Calculated properties

Task: estimate the MS2 result for zinc-blende BeO (biaxial ε∥ = -1%, (110) plane).
Answer: energy relative to the unstrained cell 2.600 meV/atom and mean in-plane stress, positive in tension -5.598 GPa

Task: estimate the GGA-PBEsol result for In2GaAsPSb [Cm] (+3.38% shear strain between [100] and [010]).
Answer: energy relative to the unstrained cell 2.213 meV/atom and shear stress 0.772 GPa

Q: What does Stillinger-Weber (force field) give for HgTe [P42/mnm] (+1.5% biaxial strain in the (001) plane, other dimensions held)?
A: The energy relative to the unstrained cell is 4.002 meV/atom and the mean in-plane stress, positive in tension is 1.147 GPa.

Q: What does rev-vdW-DF2 give for hexagonal SiC [P-6m2] (under uniaxial strain of -2% in the [0001] direction)?
A: The energy relative to the unstrained cell is 0.721 meV/atom and the uniaxial stress, positive in tension is -0.705 GPa.

Task: estimate the r²SCAN result for tetragonal ordered Hf0.5Zr0.5SiO4 [I-4] (biaxial ε∥ = -1.2%, (001) plane).
Answer: energy relative to the unstrained cell 4.625 meV/atom and mean in-plane stress, positive in tension -6.386 GPa

Task: estimate the r²SCAN+rVV10 result for W4SeTe7 [Cm] (-1.6% uniaxial strain along [001]).
Answer: energy relative to the unstrained cell 2.861 meV/atom and uniaxial stress, positive in tension -2.306 GPa

Q: What does GFN1-xTB (tight binding) give for Pb4STe3 [C2/m] (+1.5% uniaxial strain along [010])?
A: The energy relative to the unstrained cell is 1.095 meV/atom and the uniaxial stress, positive in tension is 0.837 GPa.

Q: What does PET-OMat-S (machine-learned potential) give for cubic LiVCoAl [F-43m] ((001) plane strained biaxially by +2.4%, remaining dimensions unchanged)?
A: The energy relative to the unstrained cell is 12.64 meV/atom and the mean in-plane stress, positive in tension is 6.668 GPa.

Q: What does r²SCAN give for trigonal ordered Mg0.25Cd0.75S0.75Se0.25 [P3m1] (biaxial ε∥ = +1.2%, (0001) plane)?
A: The energy relative to the unstrained cell is 2.068 meV/atom and the mean in-plane stress, positive in tension is 1.067 GPa.

Task: estimate the r²SCAN result for trigonal K3Ta2BiO9 [P-3m1] (biaxial ε∥ = +2.25%, (0001) plane).
Answer: energy relative to the unstrained cell 13.30 meV/atom and mean in-plane stress, positive in tension 6.999 GPa

Task: estimate the HSEsol+SOC result for Sr2Ru4Ge2AsP [Amm2] (+2% biaxial strain in the (100) plane).
Answer: energy relative to the unstrained cell 9.155 meV/atom and mean in-plane stress, positive in tension 3.889 GPa

Q: What does MS0 give for cubic TiIrZnAl [F-43m] (under uniaxial strain of -1% in the [111] direction)?
A: The energy relative to the unstrained cell is 1.751 meV/atom and the uniaxial stress, positive in tension is -3.321 GPa.